Calculated properties

At the DFT (r2SCAN) level, ScZr5 (Cmmm) shows an electron population outside the atomic regions per formula unit of 0.06.
At the DFT (r2SCAN) level, Sc5Pd4Si6 (Immm) (remark: metallic, and in good metals electrons carry most of the heat) shows a Wiedemann–Franz electronic thermal conductivity at 300 K of 14 W m-1 K-1, a B/G ratio of 1.77, a longitudinal speed of sound of 6.51 km/s, a speed of sound (transverse waves) of 3.70 km/s, a Debye velocity of 4.11 km/s, a ΘD of 480 K and a minimum lattice contribution to the thermal conductivity of 1.2 W m-1 K-1.
According to DFT (r2SCAN), Zr4O5N2 (I4cm, No. 108) has a B/G ratio of 1.98, a longitudinal speed of sound of 7.99 km/s, a speed of sound (transverse waves) of 4.39 km/s, a Debye velocity of 4.90 km/s, a ΘD of 637 K and a minimum lattice contribution to the thermal conductivity of 1.8 W m-1 K-1.
At the r2SCAN+U level, NiTh(PO4)2 (P-3m1) shows an atomic volume of 12.5 Å^3/atom.